Crystal, Space group, Case, Functional, Computed max. energy gap near E_F [eV], Computed energy separation between the highest filled and lowest empty states [eV]
InGa5P6, R3, "neutral antisite indium on the gallium sublattice (site 1 of 3), 24-atom supercell", M05-2X, 4.422, 4.422